Simulation summary

r2SCAN+D4 predicts that W₂O₅Cl₂ (Cmm2, orthorhombic) has a volume of 18.6 Å³/atom.